Simulation summary

Formula, System, Theory, Remark, Ratio of the out-of-plane polarization in the middle of the film to that of the bulk [%]
short-circuited TiN(111)/Pca2_1-Hf0.5Zr0.5O2(001)/TiN(111) heterostructure with each electrode terminated by its Ti plane, "8 cation planes thick, ordered alloy, rock-salt TiN strained to fit the film, abrupt single-domain model, polarization counted from cubic fluorite, with V in place of all the outermost cations and 1/2 O added for each outermost cation at its top interface, polarized toward the top interface", r2SCAN+rVV10, not checked against measurements, 114